Calculated properties

r2SCAN predicts that monoclinic Ca₅N₂Se₂ (C2/m) has a formation energy of -1.5 eV/atom.